* 4H-carborundum, Ga–Cl defect pair (Ga_Si–Cl_C), 4H polytype, charge +1, spin 1/2, on the hexagonal site of C and the hexagonal site of Si, about Cs symmetry, nucleus: Si with 4 C at 1.87 to 1.90 Å, 3.15 Å from the atom with the most spin, mean of 2 alike: DFT-HSE06 (remark: the isotropic part lacks core polarization) Fermi-contact hyperfine coupling a for silicon-29 -22.6 MHz, anisotropic ²⁹Si hyperfine constant b (A∥ = a + 2b) -1.43 MHz